DFT results

- AsGa2In2P3 (#38), point defect Ti_In, 1 of 8 replaced: mTASK (remark: doubtful) calculated largest E_g near the Fermi energy 0.817 eV
- 6H-Ba4O9Ta2 (#176), point defect Cd_Ta, 1 of 4 replaced: HSE06 calculated largest E_g near the Fermi energy 2.925 eV, calculated energy separation between the highest filled and lowest empty states 0.470 eV, M_tot per cell 3 μB, largest on-site spin moment 0.540 μB
- ferroelectric lithium tantalate: revM11 calculated largest E_g near the Fermi energy 11.21 eV, calculated energy separation between the highest filled and lowest empty states 11.21 eV [experiment: band gap = 4.7 eV]
- BaNiO3 (P63mc): DD-r2SCANH calculated largest E_g near the Fermi energy 3.550 eV, calculated energy separation between the highest filled and lowest empty states 3.550 eV
- La2MgO6Ti (#12), point defect V_O⁰ (5-fold site), 30-atom host supercell: HSE06 calculated largest E_g near the Fermi energy 3.246 eV, calculated energy separation between the highest filled and lowest empty states 1.360 eV
- spinel CdO4Rh2, point defect Rh_Cd⁰, 28-atom host supercell: GW (G0W0@r2SCAN) calculated largest E_g near the Fermi energy 1.239 eV, calculated energy separation between the highest filled and lowest empty states 1.239 eV
- Ni2GeO4 (Fd-3m): MS-PBEl calculated largest E_g near the Fermi energy 1.784 eV, calculated energy separation between the highest filled and lowest empty states 1.784 eV
- YHSe2, neutral Se vacancy (3-fold site) in a sheet, 32-atom cell: HSEsol calculated largest E_g near the Fermi energy 2.673 eV, calculated energy separation between the highest filled and lowest empty states 2.673 eV
- alpha-PbO2-type manganese difluoride: HSE06 calculated largest E_g near the Fermi energy 4.865 eV, calculated energy separation between the highest filled and lowest empty states 4.865 eV, largest on-site spin moment 4.444 μB [experiment: MnF2 (phase not stated): band gap = 9.9 eV (polymorph uncertain); MnF2 (rutile, P42/mnm): ordered moment = 5 μB (for Mn)]
- As3In8P4Sb (#8): HSE06 calculated largest E_g near the Fermi energy 0.316 eV, calculated energy separation between the highest filled and lowest empty states 0.316 eV
- ordered PbSe0.625Te0.375 (#166), point defect Li_Pb (site 2 of 4), doped with 4.17% lithium: LDA calculated largest E_g near the Fermi energy 0.607 eV, calculated energy separation between the highest filled and lowest empty states 0.000 eV
- CsH2I (#59), point defect Cl_I, 1 of 8 replaced: HSEsol calculated largest E_g near the Fermi energy 5.309 eV, calculated energy separation between the highest filled and lowest empty states 5.309 eV